Simulation summary

NbTaP2 (Imm2) | LAK (remark: doubtful: it includes the strain energy of another functional's geometry) | formation enthalpy: -0.97 eV/atom
AlInO3 (R3c) | DFT-PBE | formation enthalpy: -2.20 eV/atom
Au2PtPd (P-6m2) | MACE-MPA-0 (machine-learned potential) | formation enthalpy: 0.01 eV/atom
4H-ZnS (P6_3mc), started as P63mc (form 2) | DFT-PBEsol | formation enthalpy: -0.83 eV/atom [experimental value: ZnS (zincblende, F-43m): formation enthalpy -1.068 eV/atom (298.15 K)]
PbMg2Si (P6_3/mmc) | DFT-PBEsol | formation enthalpy: 0.34 eV/atom
NbWO4 (Pmmm) | DFT (r2SCAN) (remark: doubtful: it includes the strain energy of another functional's geometry) | formation enthalpy: -2.29 eV/atom
NbWCN (Pm) | DFT (r2SCAN) | formation enthalpy: -0.41 eV/atom
rock-salt HfN (Fm-3m) | DFT (LDA) | formation enthalpy: -2.21 eV/atom [experimental value: formation enthalpy -88.24 kcal/mol (cubic)]
NiCoFeHf (Pmm2) | MACE-MPA-0 (machine-learned potential) | formation enthalpy: -0.17 eV/atom
Mg6ZnSe7 (R-3m) | DFT-PBEsol | formation enthalpy: -1.13 eV/atom
Au6PtGd3B2 (R-3m) | PBE+U | formation enthalpy: -0.29 eV/atom
CuCdO2 (P4/mmm) | revTPSS (remark: doubtful: it includes the strain energy of another functional's geometry) | formation enthalpy: -0.57 eV/atom
NbZrSr2O6 (P4/mmm) | MACE-MPA-0 (machine-learned potential) | formation enthalpy: -3.11 eV/atom
Nb2CaBaO6 (P4mm) | MACE-MPA-0 (machine-learned potential) | formation enthalpy: -2.87 eV/atom
YSc2AlN4 (C2) | PET-OMat-S (machine-learned potential) | formation enthalpy: -1.60 eV/atom
KBiHf2O6 (Amm2) | TPSS (remark: doubtful: it includes the strain energy of another functional's geometry) | formation enthalpy: -2.75 eV/atom
zinc-blende CrP | DFT-PBEsol | formation enthalpy: 0.12 eV/atom [experimental value: CrP (Pnma): formation enthalpy -106.7 kJ/mol (298 K)]
2H-WSSe | DFT (LDA) | formation enthalpy: -0.80 eV/atom
AgGa4 (Ccce) | DFT-PBEsol | formation enthalpy: 0.00 eV/atom
AlSc4YN6 (Cm) | rSCAN (remark: doubtful: it includes the strain energy of another functional's geometry) | formation enthalpy: -1.95 eV/atom
Co2MgO3 (P3m1) | DFT-PBE | formation enthalpy: -1.32 eV/atom
RhLi8O6 (P6_3cm) | DFT-PBE | formation enthalpy: -1.60 eV/atom
Ni2PtCo2Fe5 (P4/mmm) | DFT-PBEsol | formation enthalpy: 0.02 eV/atom
AlHf6BSb (P-6) | DFT-PBEsol | formation enthalpy: -0.47 eV/atom